Simulation summary

When a native Al interstitial in corundum (aluminum oxide) (charge -1) is calculated with r²SCAN (remark: such values missed their lab check, which had only other elements), the initial-state Al 2p core-level binding energy shift relative to the pristine crystal for an atom 2.9 Å from the defect center is -0.25 eV and the initial-state Al 2p core-level binding energy shift relative to the pristine crystal for an atom 3.2 Å from the defect center is -0.34 eV.
We ran ωB97M-V//ωB97X-D3(BJ) on the gas-phase dissociative electron attachment e⁻ + TaH2 → TaH + H⁻ (remark: not checked against measurements; a ground state's spin is unsure) and found that its Eth (thermochemical, 0 K) is 1.96 eV.